PBEsol predicts that Ag4CuGaAs (P4/mmm) has a lowest zone-center optical phonon frequency (negative if imaginary) of 72.11 cm^-1.